Calculated properties

* Si(100)-(2×1), with one F on each dimer atom, etch step (*Ge)2SiF2 + F(g) → (*Ge)SiF3 + *Ge• (F• breaking the Si-Ge back bond, from the Si side; once the site has reacted with 1 F2; Ge in place of three of the site's Si neighbours), 1.18 nm² cell: r2SCAN+rVV10 (remark: the path was followed in a higher electronic state) zero-point correction to the reaction energy (from the separated reactants to the product) 0.07 eV
* otherwise H-passivated Si(001)-2×1 surface, reaction GaCl3(g) → GaCl2* + Cl* (dissociative adsorption; GaCl2 goes to the Ge atom and Cl to the Si atom) at the two atoms of one dimer (bare Si and bare Ge), in-plane supercell area 2.36 nm²: r2SCAN+rVV10 zero-point correction to the reaction energy (from the separated reactants to the product) 0.04 eV